{"compound": "free-standing GeO2(100) (α-PbO2-type parent phase, Pbcn, No. 60, thickness of 2 cation layers)", "system": "clean slab, indexed to a 4.3 × 5.3 × 4.8 Å bulk cell", "method": "r2SCAN+rVV10", "remark": "not checked against measurements; the film left that phase as it relaxed, and what it became depends on the search", "excess energy per surface area (mean of both faces, relative to the crystal) [J/m²]": 1.872, "energy relative to the bulk rutile (P42/mnm) phase [meV per cation]": 1584.5, "magnitude of the difference between its faces' vacuum levels [eV]": 0.00}
{"compound": "slab model of the orthorhombic Pca21 HfO2 (001) surface (free-standing, 6 cation layers)", "system": "clean slab at -3% equibiaxial strain, polar axis along [001], surfaces named for the initial (as-cut) polarization direction", "method": "HSE06 on r2SCAN+rVV10 geometries", "remark": "not checked against measurements; the film left that phase as it relaxed, and what it became depends on the search", "excess energy per surface area (mean of both faces, relative to the equally strained crystal) [J/m²]": 1.207, "energy relative to the bulk monoclinic (P21/c) phase without strain [meV per cation]": 485.5}
{"compound": "slab model of the orthorhombic Pca21 Hf0.5Zr0.5O2 (011) surface (free-standing, 8 cation layers)", "system": "alternating hafnium and zirconium planes, polar along c, strained -1.5% in both in-plane directions, both faces bare", "method": "HSE06 on r2SCAN+rVV10 geometries", "remark": "not checked against measurements; includes the effect of the field from its faces' net charge; it may have no barrier to the lower form; only metastable", "excess energy per surface area (mean of both faces, relative to the equally strained crystal) [J/m²]": 1.694, "energy relative to the bulk monoclinic (P21/c) phase without strain [meV per cation]": 564.9}
{"compound": "slab model of the orthorhombic Pca21 ZrO2 (001) surface (free-standing, 6 cation layers)", "system": "c as the polar axis, each termination takes up 1 H2O per cell of area 27 Å², terminations named for their as-cleaved polarity", "method": "HSE06 on r2SCAN+rVV10 geometries", "remark": "not checked against measurements; the film left that phase as it relaxed, and what it became depends on the search", "excess energy per surface area (mean of both faces, relative to the crystal and free H2O at 0 K) [J/m²]": 0.385}
{"compound": "isolated ZnO(0001) slab of 6 cation planes built from the P6_3mc wurtzite phase", "system": "2 by 2 cell, the positive face taking up 4 Cl⁻ and the negative face the same number of H⁺ for every 36 Å²", "method": "LDA on r2SCAN+rVV10 geometries", "remark": "not checked against measurements; includes the effect of the field from its faces' net charge", "excess energy per surface area (mean of both faces, relative to the crystal and free HCl at 0 K) [J/m²]": 0.272, "energy relative to the bulk wurtzite (P63mc) phase and free HCl at 0 K [meV per cation]": 51.2}